DFT results

With phonons alone in r²SCAN, at 300 K, we obtain for Li₄CaGa (space group Imma, No. 74) (remark: relaxed again into space group Imma) a mean free path of electrons at 300 K in r2SCAN of 5.9 nm. Calculations on orthorhombic NiSi (space group Pnma, No. 62) with phonons alone in r²SCAN, at 300 K yield a mean free path of electrons at 300 K in r2SCAN of 14.4 nm. Calculations on Nb₂Ru₆B (space group Fm3̄m, No. 225) with phonons alone in r²SCAN, at 300 K yield a mean free path of electrons at 300 K in r2SCAN of 8.0 nm. Calculations on Sm₂NiAs₂ (space group P6₃/mmc, No. 194) with phonons alone in r²SCAN, at 300 K yield a mean free path of electrons at 300 K in r2SCAN of 8.2 nm. With phonons alone in r²SCAN, at 300 K, we obtain for HfTi₄N₄ (space group I4/m, No. 87) a mean free path of electrons at 300 K in r2SCAN of 3.3 nm. Calculations on Pr₂Ir₃Al₉ (space group Cmcm, No. 63) with phonons alone in r²SCAN, at 300 K yield a mean free path of electrons at 300 K in r2SCAN of 7.6 nm. Calculations on Ca₂Rh₃Si₅ (space group C2/c, No. 15) with phonons alone in r²SCAN, at 300 K yield a mean free path of electrons at 300 K in r2SCAN of 4.6 nm. With phonons alone in r²SCAN, at 300 K, we obtain for Ti3Ta2C4 (space group P-3m1) a mean free path of electrons at 300 K in r2SCAN of 11.9 nm.